Computed values

- MoNiIrSi₂ in Pmc2₁: r2SCAN maximum atomic magnetic moment μ_max 0.40 μ_B, μ0M 0.00 T, magnitude of the spin polarisation of the Fermi-level density of states 0.00 %, ferromagnetic stabilization energy relative to the lowest competing magnetic order -6 meV per magnetic atom
- TlPr₂MnTe₅ in P1̄: r2SCAN (remark: 4f moments left out) maximum atomic magnetic moment μ_max 4.33 μ_B, μ0M 0.00 T, magnitude of the spin polarisation of the Fermi-level density of states 0.00 %, ferromagnetic stabilization energy relative to the lowest competing magnetic order -59 meV per magnetic atom
- Na₄TlNiO₃ in P4/mmm: r2SCAN maximum atomic magnetic moment μ_max 0.85 μ_B, μ0M 0.00 T, magnitude of the spin polarisation of the Fermi-level density of states 0.00 %, ferromagnetic stabilization energy relative to the lowest competing magnetic order -4 meV per magnetic atom
- CaMnBeP₂ in P2₁/c: r2SCAN maximum atomic magnetic moment μ_max 3.71 μ_B, μ0M 0.00 T, ferromagnetic stabilization energy relative to the lowest competing magnetic order -308 meV per magnetic atom
- YOsO₄ in P1̄: HSE06 maximum atomic magnetic moment μ_max 1.27 μ_B, μ0M 0.00 T, ferromagnetic stabilization energy relative to the lowest competing magnetic order -194 meV per magnetic atom
- Sc3FeC4 in Immm: r2SCAN maximum atomic magnetic moment μ_max 2.26 μ_B, μ0M 0.06 T, magnitude of the spin polarisation of the Fermi-level density of states 4 %, ferromagnetic stabilization energy relative to the lowest competing magnetic order -42 meV per magnetic atom
- Mn₂ZnGa in P4/mmm: r2SCAN maximum atomic magnetic moment μ_max 3.65 μ_B, μ0M 0.00 T, magnitude of the spin polarisation of the Fermi-level density of states 0.00 %, ferromagnetic stabilization energy relative to the lowest competing magnetic order -36.3 meV per magnetic atom
- Cu₂Cd₂O₅ in P4₂/m: r2SCAN (remark: the magnetic order is undecided) maximum atomic magnetic moment μ_max 0.30 μ_B, μ0M 0.06 T, magnitude of the spin polarisation of the Fermi-level density of states 66 %, ferromagnetic stabilization energy relative to the lowest competing magnetic order 1 meV per magnetic atom
- VOF (vanadium(III) oxyfluoride) in Pmn2₁: r²SCAN+U maximum atomic magnetic moment μ_max 1.54 μ_B, μ0M 0.71 T, ferromagnetic stabilization energy relative to the lowest competing magnetic order 22 meV per magnetic atom
- tetragonal cobalt(II) selenide in P4/nmm: r2SCAN maximum atomic magnetic moment μ_max 1.66 μ_B, μ0M 0.00 T, magnitude of the spin polarisation of the Fermi-level density of states 0.00 %, ferromagnetic stabilization energy relative to the lowest competing magnetic order -58 meV per magnetic atom
- VSbP in Pmm2: r²SCAN+rVV10 (remark: the magnetic order is undecided) maximum atomic magnetic moment μ_max 0.95 μ_B, μ0M 0.01 T, magnitude of the spin polarisation of the Fermi-level density of states 4 %, ferromagnetic stabilization energy relative to the lowest competing magnetic order 0.0 meV per magnetic atom
- CaMgCoNi3 in R3m: PBEsol (remark: the magnetic order is undecided) maximum atomic magnetic moment μ_max 1.42 μ_B, μ0M 0.33 T, magnitude of the spin polarisation of the Fermi-level density of states 57 %, ferromagnetic stabilization energy relative to the lowest competing magnetic order 3 meV per magnetic atom
- Cu3NiO6 in R3: HSE06 maximum atomic magnetic moment μ_max 1.52 μ_B, μ0M 0.13 T
- HfTaMoSe₆ in P3: r²SCAN+rVV10 (remark: the magnetic order is undecided) maximum atomic magnetic moment μ_max 0.55 μ_B, μ0M 0.00 T, magnitude of the spin polarisation of the Fermi-level density of states 0.00 %, ferromagnetic stabilization energy relative to the lowest competing magnetic order -16 meV per magnetic atom
- Co₆Ir in R3̄: r2SCAN maximum atomic magnetic moment μ_max 2.01 μ_B, μ0M 1.77 T, magnitude of the spin polarisation of the Fermi-level density of states 62 %, ferromagnetic stabilization energy relative to the lowest competing magnetic order 202 meV per magnetic atom
- Co₂TaGe in P6₃/mmc: r2SCAN maximum atomic magnetic moment μ_max 0.63 μ_B, μ0M 0.00 T, magnitude of the spin polarisation of the Fermi-level density of states 0.00 %, ferromagnetic stabilization energy relative to the lowest competing magnetic order -6 meV per magnetic atom
- Y₂IrO₅ in P4̄m2: r2SCAN (remark: the magnetic order is undecided) maximum atomic magnetic moment μ_max 0.53 μ_B, μ0M 0.11 T, magnitude of the spin polarisation of the Fermi-level density of states 99 %, ferromagnetic stabilization energy relative to the lowest competing magnetic order 0.0 meV per magnetic atom
- Co₃MnF₁₂ in C2/c: r²SCAN+U maximum atomic magnetic moment μ_max 3.24 μ_B, μ0M 0.00 T, ferromagnetic stabilization energy relative to the lowest competing magnetic order -114 meV per magnetic atom
- Ba₃CS in P1̄: r2SCAN (remark: the magnetic order is undecided) maximum atomic magnetic moment μ_max 0.19 μ_B, μ0M 0.00 T, ferromagnetic stabilization energy relative to the lowest competing magnetic order -1 meV per magnetic atom
- CoSnO₃ (cobalt metastannate) in R3c: r²SCAN+U maximum atomic magnetic moment μ_max 2.57 μ_B, μ0M 0.00 T, ferromagnetic stabilization energy relative to the lowest competing magnetic order -17 meV per magnetic atom
- HfTi₄V₆O₁₆ in R3̄m: r²SCAN+U maximum atomic magnetic moment μ_max 2.04 μ_B, μ0M 0.00 T, ferromagnetic stabilization energy relative to the lowest competing magnetic order -93.4 meV per magnetic atom
- Cu₃MnO₄ in P4̄3m: r²SCAN+U maximum atomic magnetic moment μ_max 3.12 μ_B, μ0M 0.25 T, magnitude of the spin polarisation of the Fermi-level density of states 100 %, ferromagnetic stabilization energy relative to the lowest competing magnetic order 158 meV per magnetic atom
- BiNi₃O₆ in Pc: r²SCAN+U+rVV10 (remark: the magnetic order is undecided) maximum atomic magnetic moment μ_max 1.66 μ_B, μ0M 0.00 T, ferromagnetic stabilization energy relative to the lowest competing magnetic order -9 meV per magnetic atom
- CaNdNi6 in P3m1: r2SCAN (remark: 4f moments left out; the magnetic order is undecided) maximum atomic magnetic moment μ_max 0.48 μ_B, μ0M 0.16 T, magnitude of the spin polarisation of the Fermi-level density of states 44 %, ferromagnetic stabilization energy relative to the lowest competing magnetic order 1 meV per magnetic atom